Crystal; Symmetry; Case; Functional; Remark; Result
[WO₂F₄]2- in aqueous media; -; octahedral coordination, spin singlet; ωB97M-V/SMD//B3LYP-D4 with no outer waters; -; "HOMO energy level (E_HOMO) -10.140 eV; LUMO energy (may be a diffuse state) 0.990 eV; Gibbs energy of solvation in a continuum solvent -853.6 kJ/mol; molecular dipole moment referenced to the center of mass 1.19 D"
gas-phase reaction La(OMe)3 → La(OMe)2 + OMe; -; -; PBE0-D3(BJ); -; "La-O bond distance to the departing ligand in the reactant complex 2.146 angstrom; total Wiberg-Mayer bond index to the leaving ligand 0.99; relaxed force constant of the dissociating bond 229 N/m; Bader charge of the leaving ligand in the reactant -0.72 e; electronic bond dissociation energy without fragment relaxation 447 kJ/mol"
clean Mo(110) vs. a-Si₃N₄, σ(NH₂) = 4.3 nm⁻², σ(NH) = 4.3 nm⁻²; -; "initial uptake of dicarbonyl(methylcyclopentadienyl)(nitrosyl)molybdenum after the inhibitor acetic acid (100 Pa; a full layer wherever it stays), precursor gas at 10 Pa"; transition-state theory on r2SCAN+rVV10 (no better than guessing on published processes); "this method missed its lab check on sticking probabilities; first steps on ideal surfaces, not a film's selectivity; one patch of a glass that a learned potential made; the slab has a lower form; this approach missed its lab check on selectivity; uptake on Si3N4 may be too high"; log10 uptake rate on Mo(110) minus log10 uptake rate on Si₃N₄ at 150 °C 19.7
InGaZnO₄ (amorphous, quench rate = 270 K/ps); -; "O atom (neighbours Ga at 1.84 Å (which has 4 O), Ga at 1.90 Å (5 O), In at 2.13 Å (4 O); 3.03 Å from the defect) at interstitial H (charge -1; as H on metal; nearest metals In at 1.7 Å, Zn at 3.0 Å, Ga at 3.2 Å, Zn at 3.4 Å and Zn at 3.5 Å)"; LAK on r2SCAN geometries; "such values missed their lab check; a learned potential made the glass; usually not the lowest form at this charge"; "oxygen-17 quadrupolar coupling C_Q 6.03 MHz; quadrupole asymmetry parameter η 0.18"
interstitial O near the interface of amorphous HfO2 on amorphous InGaZn4O7; -; 2.8 Å into the amorphous InGaZn4O7 from interface 1, bonded to 1 In + 1 O + 1 Zn at charge +1, bonded to 1 Ga + 3 Zn at charge -2; DFT (r2SCAN); "one site in one model; the glass itself may hold the carrier; its depth differs with its charge; the same calculation in HSE06 missed its lab check"; defect level (0/-2) above EV of a-InGaZn₄O₇ 0.92 eV
polar orthorhombic (Pca21) ZrO₂ with In on 3.12% of the cation sites and Ta on 3.12% of the cation sites; -; no applied stress, random alloy modelled by one Zr₃₀InTaO₆₄ SQS, single-domain, axis convention: 1 the longest axis, 3 parallel to P on the fluorite-referenced branch; r2SCAN+rVV10; not checked against measurements; "elastic stiffness coefficient c11 (Voigt notation) 367 GPa; elastic stiffness coefficient c22 (Voigt notation) 385 GPa; elastic stiffness coefficient c33 (Voigt notation) 372 GPa; elastic stiffness coefficient c23 (Voigt notation) 126 GPa; elastic stiffness coefficient c13 (Voigt notation) 107 GPa; elastic stiffness coefficient c12 (Voigt notation) 143 GPa"
amorphous 4:1:1 indium-gallium-zinc oxide; -; random atom, pristine; HSE06 ΔSCF on r2SCAN geometries; "not checked against measurements; a learned potential made the glass"; "avg. ΔBE(O 1s) (32 sites, vs. mean O BE of the defect-free film) 0.02 eV; ΔBE(O 1s) relative to the O mean in the defect-free film (min of 32 sites) -0.47 eV; highest O 1s core-level shift among 32 sites, relative to the mean O 1s binding energy of the defect-free film 0.88 eV; 1σ spread of the O 1s core-level binding-energy shift over 32 sites 0.33 eV; relative O 1s binding energy (O mean in the defect-free film set to zero), mean across the 7 sites with 2 In + 1 Ga coordination 0.00 eV; average O 1s binding energy shift of the 3 O atoms coordinated by 2 In, 1 Ga and 1 Zn, with respect to the O average in the defect-free film 0.35 eV"
SiN:H (amorphous, H content 20 at.%, model Si₄₄N₆₂H₂₆); -; reaction Si-H + NH3 → Si-NH2 + H2 of one molecule with one Si-H bond, attack at a single representative 1.48 Å bond, on a four-coordinate Si with H at 1.48 Å and N at 1.73, 1.74 and 1.81 Å, departing H bound to 1 Si; rev-vdW-DF2 on r2SCAN+rVV10 geometries; "the same calculation in r2SCAN+rVV10 missed its lab check on reaction energies; the glass is a bond-switching model; includes a lasting rearrangement of the glass"; reaction energy (relative to the gas-phase molecule and pristine glass, by-product in the gas phase, negative if exothermic) -0.33 eV
hydroxylated α-cristobalite SiO₂(101) with 4.9 single silanols per nm²; -; "reaction O-HfBr3* + H2O + H2O → O-HfBr2(OH)* + HBr + H2O (co-reactant's ligand exchange; following O-H* + HfBr4 → O-HfBr3* + HBr; the grafted Hf is bonded to one O and one OH of the surface), 1.63 nm² supercell"; ωB97M-V//r2SCAN+rVV10; not checked against measurements; "energy of co-adsorbing both molecules ahead of reaction (negative when bound) -1.79 eV; reaction energy after desorption of the gaseous product, relative to the separated reactants 0.22 eV"
the gas-phase dissociative ionization e⁻ + Ti(NCO)(OMe)3 → Ti(NCO)(OMe)2⁺ + OCH3 + 2 e⁻; -; -; PBE0-D3(BJ)//ωB97X-D3(BJ); not checked against measurements; thermodynamic threshold energy at 0 K 11.07 eV
one Co atom adsorbed on 2% biaxially tensile-strained free-standing pristine monolayer 1H-WSe₂; -; -; r2SCAN+rVV10; "not checked against measurements; a trap on the path costs more to leave"; out-of-plane migration barrier through the layer from the landing site 0.66 eV
WSi2; I4/mmm; randomly placed Si vacancies, 12.2 per 100 lattice sites, or 18% of the Si sites; DFT (PBEsol); a cell changed shape, which a film might not allow; "RMS atomic displacement from lattice sites 0.16 angstrom; largest principal strain against the perfect crystal at equal volume (in any cell, uncertain by up to 2 points) 4.2 %"
amorphous HfO₂ on an amorphous In₃GaZn₂O₈ substrate; -; "Ga atom (bonded to 6 O at 1.95 to 2.05 Å; 4.0 Å into the amorphous In3GaZn2O8 from the interface) in a stack"; hybrid DFT (HSE06); one small model of the interface; ground-state intrinsic atomic orbital (IAO) charge on the gallium atom 1.03 e
Sn at the Σ9 (114)[1-10] symmetric tilt grain boundary in bcc Mo; -; substituting for Mo, 2.37 solute atoms per nm²; DFT (r2SCAN); -; "minimum Sn-Mo distance 2.78 angstrom; tin solute charge by Bader partitioning -0.02 e; Δδn (normal expansion, relative to clean GB) 0.11 angstrom"
Zn(acac)* → Zn* + acac* on the Ru(0001) surface; -; acac: acetylacetonate; optB88-vdW//rev-vdW-DF2; "the same calculation in rev-vdW-DF2 missed its lab check; the saddle has no imaginary mode on a rigid slab"; activation barrier relative to the adsorbed reactant 0.03 eV
wurtzite AlN; P63mc; Ge on N's site, net spin 3 μB at charge +2 and 2 μB at charge +1; HSE06 + one-dimensional multiphonon theory; such values missed their lab check badly, and real capture can be far faster; "direct multiphonon hole capture cross-section at 300 K, charge state +1 1.1e-22 cm²; direct multiphonon hole capture cross-section at 150 K, charge state +1 6e-24 cm²; direct multiphonon hole capture cross-section at 450 K, charge state +1 7.1e-22 cm²; Cp (300 K, direct multiphonon capture, defect charge q = +1 before capture) 1e-15 cm³/s; apparent activation energy Eσ for hole capture at charge +1, from the cross-section near 300 K 0.11 eV"
wurtzite GaN with 12.5% Ca on the cation sublattice compensated by V_N on 4.17% of N sites; -; single-domain, fully relaxed Ga₄₂Ca₆N₄₆ supercell, one special quasi-random structure; r2SCAN+rVV10; "not checked against measurements; the gap is narrow, which makes responses unsure"; "stress-form piezoelectric constant (e33) 1.32 C m⁻²; stress-form piezoelectric constant (e31) -0.32 C m⁻²; stress-form piezoelectric constant (e15) -0.36 C m⁻²; effective piezoelectric stress coefficient e31,f of a clamped film -0.75 C m⁻²"
4H-SiC; -; Fe_Si center, 4H polytype, charge 0, spin 2, on the hexagonal site of Si, about Cs symmetry, nucleus: Si with 4 C at 1.87 to 1.89 Å, 3.1 Å from the atom with the most spin, mean of 4 alike; hybrid DFT (HSE06); the isotropic part lacks core polarization; "eigenvalue of A(²⁹Si) closest to zero -7.26 MHz; ²⁹Si principal hyperfine coupling constant (intermediate in magnitude) -7.67 MHz; silicon-29 hyperfine interaction along the principal axis of strongest coupling -9.94 MHz"
bare Pt(111); -; "reaction [C2H3O2]* + MoCl5 → Cl* + [C2H3O2]MoCl4* at a full inhibitor layer of acetic acid (bound by AcOH → C2H3O2* + ½ H2; 7.2 per nm²), less one molecule per cell,, 1.67 nm² cell"; r2SCAN+rVV10; -; "Bader net atomic charge of the reacting Pt at the saddle point 0.06 e; Bader net atomic charge of the reacting O at the saddle point -1.13 e; Bader net atomic charge of the reacting Mo at the saddle point 2.15 e; Bader net atomic charge of the reacting Cl at the saddle point -0.50 e"
second intermediate in the aqueous cleavage of the Ge-Ge bond of Ge(SiH3)2(OH)-GeH3 (a cluster model of SiGe) by OH⁻; -; "3 further explicit waters, etchant at 1 mol/L, associative path; at this point: with the bond broken and a new group on the center"; ωB97M-V/SMD//B3LYP-D4; -; "charge of the central Ge in Knizia's intrinsic atomic orbital scheme 0.81 e; IAO atomic charge on the departing Ge atom -0.38 e"
gas-phase reaction Ta(NEt)(NH2)3 → Ta(NEt)(NH2)2 + NH2; -; -; ωB97M-V//PBE0-D3(BJ); not checked against measurements; "bond-breaking enthalpy at 298 K 426.0 kJ/mol; reaction free energy at 298 K and 1 bar 379 kJ/mol; reaction free energy at 500 K and 1 bar 347 kJ/mol; reaction free energy at 700 K and 1 bar 317 kJ/mol"
reaction RhO(Cp)* → RhO* + (Cp)* on Rh(211); -; -; harmonic transition-state theory on optB88-vdW//rev-vdW-DF2; "the same calculation in rev-vdW-DF2 missed its lab check on barriers; the saddle has no imaginary mode on a rigid slab"; log10 of the reverse rate coefficient in s⁻¹ per surface site at 300 °C, for unit coverages of the reacting species 10.2
asymmetric 50.1° grain boundary (2 -3 0)/(-2 8 -7) (Σ39) in CsCl-type RhAl; -; -; DFT (r2SCAN); -; "interface excess volume per area 0.47 angstrom; nearest-neighbor Al-Al distance (shortest) 2.61 angstrom; minimum Al-Rh distance 2.35 angstrom; nearest-neighbor Rh-Rh distance (shortest) 2.59 angstrom"
bare Si(100) p(2×2) surface with tilted dimers; -; intact adsorbed Sn(NMe2)4, surface coverage 0.85 nm⁻²; r2SCAN on r2SCAN+rVV10 geometries; at best metastable, as a reacted form is lower; change in the vacuum energy level from the adsorbate-free to the adsorbate-covered surface -1.14 eV
the gas-phase dissociative ionization e⁻ + AlMe(acac) → AlMe + acac⁺ (rearranged) + 2 e⁻; -; acac: acetylacetonato; r2SCAN-D4//ωB97X-D3(BJ); not checked against measurements; thermodynamic threshold energy at 0 K 12.73 eV
oxygen vacancy with 2 neighboring O replaced by 2 N near the interface between amorphous SiO₂ and amorphous InGaZnO₄ (model 2); -; z = 0.5 Å into amorphous InGaZnO₄, with z = 0 at interface 2; hybrid DFT (HSE06); "one site in one model; a metastable level; includes a wider rearrangement of the stack; this method missed its lab check"; defect level (+1/0) above EV of a-InGaZnO₄ 1.08 eV
VN; P6̄m2; Cu impurity, chemical-potential range limited by precipitation of the pure elements or by vacancies forming spontaneously, without other compounds as competing phases; DFT (r2SCAN); "this method missed its lab check; this route is in doubt"; "activation energy for V-vacancy-mediated diffusion at equilibrium under V-rich conditions, referenced to the most stable site 6.58 eV; activation energy for N-vacancy-mediated diffusion at equilibrium under V-rich conditions, referenced to the most stable site 4.97 eV; activation energy for V-vacancy-mediated diffusion at equilibrium under N-rich conditions, referenced to the most stable site 3.87 eV; activation energy for N-vacancy-mediated diffusion at equilibrium under N-rich conditions, referenced to the most stable site 13.10 eV"
single hafnium atom adsorbed on the Hf/Si-terminated (001) facet of HfSi₂ in the C49 structure; -; bulk-terminated surface; RPBE; "the same calculation in r2SCAN missed its lab check on pure metals' adatoms; its lowest form is Hf on Si's site plus Si adatom; a lower path may exist; uses lower magnetic states in which it wasn't relaxed; this ideal face wouldn't be stable in equilibrium"; "migration barrier along [100] 1.01 eV; E_f + Em, diffusion ∥ [100], stoichiometric, 300 °C 3.08 eV; migration barrier along [100] relative to the lowest metastable state on the path 0.84 eV; saddle-point energy for hopping along [100], referenced to the unreconstructed defect 0.95 eV; Em (⊥ [100]) 2.96 eV; ΔEf + ΔEm for diffusive transport perpendicular to [100], stoichiometric crystal at 300 °C 5.03 eV"
clean W(110) surface; -; "reaction [C5H7O2]* + Mo(CO)6 → [C5H7O2]Mo(CO)5* + CO at a full inhibitor layer of acetylacetone (enol) (bound by Hacac → C5H7O2* + ½ H2; 2.7 per nm²), surface cell area 1.48 nm²"; r2SCAN+rVV10; not checked against measurements; "apparent activation energy relative to the separated reactants 1.69 eV; ΔE‡ (from the adsorbed state) 2.12 eV; energy change of reaction from isolated reactants to adsorbed products 1.12 eV; overall energy change of reaction from isolated reactants to isolated products 1.13 eV"
gaseous B(OiPr)2⁺; -; singlet, cation of: diisopropoxoboron; ωB97X-D3(BJ); -; "Hirshfeld charge on B 0.51 e; Hirshfeld charge on each isopropoxo ligand 0.24 e"
aqueous-phase Si–N bond breaking by H₃PO₄ in silicon nitride modeled by the Si(NH₂)₂(OH)-NH₂ cluster; -; microsolvated by 3 extra waters, 1 mol/L etchant, associative route; ωB97M-V/C-PCM//B3LYP-D4; this method missed its lab check; "ΔGRC relative to isolated reactants (T = 25 °C) -7.6 kJ/mol; Gibbs free energy of the first transition state (Si-O bond formation and H transfer) relative to the separated reactants at 25 °C 6.5 kJ/mol; free energy of intermediate 1 (adduct) at 25 °C with respect to the separated reactants -67.1 kJ/mol; relative Gibbs energy of the adduct INT2 (25 °C, separated reactants as zero) -67.4 kJ/mol; Gibbs energy at 25 °C of the second transition state, where the silicon–nitrogen bond breaks, referenced to infinitely separated reactants -27.0 kJ/mol; relative Gibbs energy of the post-reaction complex (25 °C, separated reactants as zero) -66.6 kJ/mol"
Zn–As pair (neutral atoms, isolated); -; lowest-energy state found, zero impact parameter, as a function of c.m. collision energy; scalar-relativistic CCSD(T); not checked against measurements; "apsis of the collision at 1 eV 1.967 angstrom; apsis of the collision at 3 eV 1.763 angstrom; apsis of the collision at 10 eV 1.513 angstrom; apsis of the collision at 30 eV 1.266 angstrom; apsis of the collision at 100 eV 1.004 angstrom; apsis of the collision at 300 eV 0.798 angstrom"